hybrid DFT (HSE06) predicts that KHgI (P4/nmm) has a calculated E_gap of 4.22 eV.
an optimally tuned hybrid with spin-orbit coupling gives CuSiPS (Pca21) a calculated E_gap of 1.88 eV.
hybrid DFT (HSE06) gives NaCaBi (Pnma) a calculated E_gap of 0.81 eV.
DFT (r2SCAN) predicts that NaAgBi2S4 (C2/m) has a calculated E_gap of 1.23 eV.
evGW0 predicts that Na4InBr5 (I4/mmm) has a calculated E_gap of 2.60 eV.
hybrid DFT (HSE06) gives AuGaCl4 (Cmcm) a calculated E_gap of 3.59 eV.
DD-r2SCANH with spin-orbit coupling gives Zn6SiO8 (P-42m) a calculated E_gap of 4.54 eV.
rev-vdW-DF2 gives Na2ZrBr6 (P-31m) a calculated E_gap of 2.62 eV.
hybrid DFT (HSE06) predicts that Ba2YPaO6 (R-3) has a calculated E_gap of 5.52 eV.
hybrid DFT (HSE06) predicts that Ca2SnGe3Te6 (Pm) has a calculated E_gap of 1.22 eV.
DFT (r2SCAN) predicts that SrGa2Ge2 (P-3m1) has a calculated E_gap of 0.00 eV.
DD-RSH-CAM with spin-orbit coupling predicts that ordered Rb0.5Na0.5I (R-3m) has a calculated E_gap of 5.94 eV.
optB86b-vdW gives Ta2CSe2 (R-3m) a calculated E_gap of 0.00 eV.
hybrid DFT (HSE06) gives Th2SbO3 (I4/mmm) a calculated E_gap of 0.00 eV.
hybrid DFT (HSE06) gives ordered CuI0.5Br0.5 (Pnma) a calculated E_gap of 2.72 eV.
r2SCAN+rVV10 predicts that 1T-ZrTe2 (P-3m1) has a calculated E_gap of 0.00 eV.